DFT results

| crystal | symmetry | theory | result |
|---|---|---|---|
| ScPaVO₆ | C2 | DFT (r2SCAN) | electron effective mass me* at 2° from c 11 m0; electron mass in a direction 2° away from the perpendicular to the b–c plane 24 m0; effective mass of electrons along the crystallographic b axis 24 m0 |
| ordered Zr₂BiAs₀.₅P₀.₅ | P-3m1 | DFT (r2SCAN) | CIELAB lightness L* 74; a* value 2; CIELAB yellow-blue coordinate b* -3; chroma (C*ab) 4 |
| InZr4S8 | R-3m | r2SCAN+rVV10 | cell volume per atom 25 Å3/atom |
| PdAuZnAl | P4mm | DFT (r2SCAN) | imaginary part of the dielectric constant due to interband transitions at 0.5 eV 62; imaginary part of the dielectric constant due to interband transitions at 0.75 eV 24; imaginary part of the dielectric constant due to interband transitions at 1 eV 8.3; imaginary part of the dielectric constant due to interband transitions at 1.25 eV 4.9; imaginary part of the dielectric constant due to interband transitions at 1.5 eV 3.6; imaginary part of the dielectric constant due to interband transitions at 2 eV 4.2 |
| MgHfRuPt | F-43m | DFT (r2SCAN) | Hf 5d projected DOS at the Fermi level (states/eV per Hf atom) 0.11; Ru 4d projected DOS at the Fermi level (states/eV per Ru atom) 0.088; Pt 5d projected DOS at the Fermi level (states/eV per Pt atom) 0.040 |
| SrTe₃O₈ | C2/c | hybrid DFT (HSE06) | calculated bandgap energy 3.9 eV |
| TiNiGa | P-62m | DFT (r2SCAN) | magnetic moment 0.0 Bohr magnetons per atom |
| La₂RuAu | P2/m | DFT (r2SCAN) | electronic density of states at the Fermi level N(EF) 0.52 per eV per atom |
| Rh₅Ga₂Al | Pbam | DFT (r2SCAN) | formation energy per atom -0.6 eV atom⁻¹ |
| MgMn(SeO₄)₂ | I-4m2 | r2SCAN+U | n-type DOS effective mass 0.45 m0; effective DOS Nc (T = 300 K) 7.6e+18 cm⁻³; energy difference from the first conduction band to the next with the same spin 1.22 eV; mh 6.9 m0; density-of-states mass md* for holes 6.3 m0; valence-band effective DOS at 300 K 4e+20 cm⁻³ |
| Cu₂FeAl | P4/mmm | DFT (r2SCAN) | principal component of the electric field gradient at the copper site 3.36 ×10²¹ V/m²; η of the EFG at Cu 0.73; Cu quadrupolar coupling magnitude 17.9 MHz; highest nuclear quadrupole resonance frequency of copper 9.69 MHz; principal component of the electric field gradient at the iron site 2.54 ×10²¹ V/m²; η of the EFG at Fe 0.00 |
| Ca4Ag2AuZn | R-3m | DFT (r2SCAN) | principal component of the electric field gradient at the silver site 0.40 ×10²¹ V/m²; η of the EFG at Ag 0.00; principal component of the electric field gradient at the zinc site -0.18 ×10²¹ V/m²; η of the EFG at Zn 0.00; Zn quadrupolar coupling magnitude 0.535 MHz; highest nuclear quadrupole resonance frequency of zinc 0.160 MHz |